| crystal | system | functional | zero-point correction to the adsorption energy before reaction [eV] | zero-point correction to the reaction energy (from the separated reactants to the product) [eV] |
|---|---|---|---|---|
| dehydroxylated α-quartz SiO2(0001) with siloxane bridges | etch step (*O)4Si + HCl(g) → (*O)3SiCl + *OH (HCl breaking the Si-O back bond), 1.44 nm² cell | r2SCAN+rVV10 | 0.03 | 0.11 |